Simulation summary

- ordered SrTe₀.₇₅S₀.₂₅ in #221: PBEsol (remark: without LO-TO splitting) ω_max(Γ) 148 cm-1
- CdZn₂SeTe₂ in #156: PBEsol (remark: without LO-TO splitting) ω_max(Γ) 196 cm-1
- WOs₂Ga in #123: PBEsol (remark: without LO-TO splitting) ω_max(Γ) 235 cm-1
- ordered MgSnTe₀.₇₅S₀.₂₅Se in #1: PET-OMat-S (machine-learned potential) (remark: without LO-TO splitting) ω_max(Γ) 251 cm-1
- Sc₂SSe₂ in #12: PET-MAD-S 1.6 (machine-learned potential) (remark: without LO-TO splitting) ω_max(Γ) 324 cm-1
- FePd₆Au in #123: EAM (force field) (remark: without LO-TO splitting) ω_max(Γ) 214 cm-1
- Sb₃Ga₃N₅As in #156: SevenNet-0 (machine-learned potential) (remark: without LO-TO splitting) ω_max(Γ) 538 cm-1
- Ru₄Co₃ in #139: PET-OMat-S (machine-learned potential) (remark: without LO-TO splitting) ω_max(Γ) 244 cm-1
- CoRuNi₂Cu₈ in #139: MACE-MPA-0 (machine-learned potential) (remark: without LO-TO splitting) ω_max(Γ) 247 cm-1
- KInBr₃ in #146: PET-MAD-S 1.6+D3(BJ) (machine-learned potential) (remark: without LO-TO splitting) ω_max(Γ) 160 cm-1
- SrTiH₄ in #166, at 2 GPa: PET-MAD-S 1.6 (machine-learned potential) (remark: without LO-TO splitting) ω_max(Γ) 1413 cm-1
- NbCr2InB4 in Pmmm: PET-OMat-S (machine-learned potential) (remark: without LO-TO splitting) ω_max(Γ) 822 cm-1